Simulation summary

PET-OMat-S+D3(BJ) (machine-learned potential) predicts that the (11-20) hexagonal gadolinia surface (P-3m1, #164) (3.7 Å thick film) has a surface formation energy of 1.4 J m⁻².
MACE-MPA-0 (machine-learned potential) gives the (11-20) dysprosium oxysulfide surface (P-3m1, #164) (3.8 Å thick film) a surface formation energy of 1.1 J m⁻².
optB88-vdW predicts that the (100) In1 K1 Se1 surface (Cmcm, #63) (12.1 Å thick film) (remark: doubtful: it includes the strain energy of another functional's geometry) has a surface formation energy of 0.6 J m⁻².
DFT-PBEsol gives the (010) zinc tungstate surface (P21/c, #14) (7.0 Å thick film) a surface formation energy of 0.6 J m⁻².
DFT (r2SCAN) predicts that the (11-20) Ge1 Nb1 Ru1 surface (P-6m2, #187) (6.4 Å thick film) has a surface formation energy of 2.3 J m⁻².
PET-OMat-S (machine-learned potential) gives the (11-20) Co2 Ni5 Pd1 surface (R3m, #160) (3.8 Å thick film) a surface formation energy of 2.2 J m⁻².
PET-OMAD-S (machine-learned potential) predicts that the (110) La4 Se5 Y1 surface (I4/mmm, #139) (11.9 Å thick film) has a surface formation energy of 0.4 J m⁻².
DFT (r2SCAN) gives the (100) surface of BaPd2Sb2 (P4/nmm) (4.7 Å film) a surface formation energy of 0.6 J m⁻².
TM predicts that the (010) surface of Y5TeSe5 (C2/m) (8.6 Å film) (remark: doubtful: it includes the strain energy of another functional's geometry) has a surface formation energy of 0.5 J m⁻².
DFT-PBEsol predicts that the (010) Ge4 Sc1 Ti1 surface (Amm2, #38) (5.6 Å thick film) (remark: doubtful: the cell's symmetry or starting geometry may have kept it from a lower structure) has a surface formation energy of 1.7 J m⁻².
DFT-PBEsol gives the (010) orthorhombic-I zirconium dioxide surface (10.0 Å thick film) a surface formation energy of 1.7 J m⁻². As measured, ZrO2 (phase not stated) has a mean surface energy of 0.6 J/m².
DFT (r2SCAN) gives the (11-20) Co1 Cs1 F3 surface (P63/mmc, #194) (12.5 Å thick film) (remark: doubtful: the cell isn't fully relaxed) a surface formation energy of 0.2 J m⁻².
DFT (r2SCAN) predicts that the (110) Hf1 Ti2 Zn3 surface (P4/mmm, #123) (8.9 Å thick film) has a surface formation energy of 2.0 J m⁻².
EAM (force field) predicts that the (101) surface of Fe2Pt5Ni3 (P4/mmm) (10.6 Å film) has a surface formation energy of 2.6 J m⁻².
HSEsol predicts that the (110) C5 Hf4 Zr1 surface (I4/m, #87) (20.7 Å thick film) (remark: doubtful: it includes the strain energy of another functional's geometry) has a surface formation energy of 3.0 J m⁻².
DFT (r2SCAN) predicts that the (010) surface of Na2CN2 (C2/m) (14.8 Å film) has a surface formation energy of 0.4 J m⁻².
PET-OMAD-S (machine-learned potential) predicts that the (010) Cl6 La1 Rb3 surface (C2/m, #12) (16.0 Å thick film) has a surface formation energy of 0.1 J m⁻².
DFT (r2SCAN) gives the (110) Ru2 Si1 W1 surface (P4/mmm, #123) (8.1 Å thick film) a surface formation energy of 2.7 J m⁻².
HSEsol gives the (110) Cu5 La4 Y1 surface (P4/mmm, #123) (7.5 Å thick film) (remark: doubtful: it includes the strain energy of another functional's geometry) a surface formation energy of 1.0 J m⁻².
PBEsol+D3(BJ) predicts that the (110) In2 Te1 surface (C2/m, #12) (12.4 Å thick film) (remark: doubtful: it includes the strain energy of another functional's geometry) has a surface formation energy of 0.6 J m⁻².
PET-OMAD-S (machine-learned potential) predicts that the (100) surface of WGeAs (C2/m) (12.0 Å film) has a surface formation energy of 1.7 J m⁻².
DFT (r2SCAN) gives the (010) surface of La3Mn2N5 (Immm) (3.7 Å film) (remark: not the ground state) a surface formation energy of 1.2 J m⁻².
DFT (r2SCAN) gives the (100) Br1 Cl6 Cs2 Cu1 surface (I4/mmm, #139) (3.7 Å thick film) a surface formation energy of 0.1 J m⁻².
BEEF-vdW gives the (001) Co1 Ni5 Pd2 surface (Immm, #71) (22.5 Å thick film) (remark: doubtful: it includes the strain energy of another functional's geometry) a surface formation energy of 1.9 J m⁻².
WC gives the (10-10) Fe3 V1 Zr2 surface (P63/mmc, #194) (13.0 Å thick film) (remark: doubtful: it includes the strain energy of another functional's geometry) a surface formation energy of 2.7 J m⁻².
HISS gives the (11-20) Ca2 Cu1 Mg2 surface (R-3m, #166) (10.4 Å thick film) (remark: doubtful: it includes the strain energy of another functional's geometry) a surface formation energy of 0.7 J m⁻².
hybrid DFT (HSE06) gives the (010) In2 Zn4 Zr3 surface (C2/m, #12) (8.8 Å thick film) (remark: doubtful: it includes the strain energy of another functional's geometry) a surface formation energy of 1.5 J m⁻².
vdW-DF2 gives the (100) Ir3 Pt1 surface (I4/mmm, #139) (3.8 Å thick film) (remark: doubtful: it includes the strain energy of another functional's geometry) a surface formation energy of 2.1 J m⁻².
DFT (r2SCAN) gives the (010) aluminium niobate surface (C2/c, #15) (10.1 Å thick film) a surface formation energy of 1.7 J m⁻².
DFT (r2SCAN) predicts that the (100) Ge2 La1 Mn1 Nb1 surface (I-4m2, #119) (8.1 Å thick film) (remark: doubtful: it includes the strain energy of another functional's geometry) has a surface formation energy of 1.7 J m⁻².
BEEF-vdW predicts that the (101) Mg4 Sb1 Sn1 surface (P4/mmm, #123) (15.7 Å thick film) (remark: doubtful: it includes the strain energy of another functional's geometry) has a surface formation energy of 0.5 J m⁻².
LDA (VWN) gives the (100) Ag2 Ge1 Sr2 surface (C2/c, #15) (9.8 Å thick film) (remark: doubtful: it includes the strain energy of another functional's geometry) a surface formation energy of 0.8 J m⁻².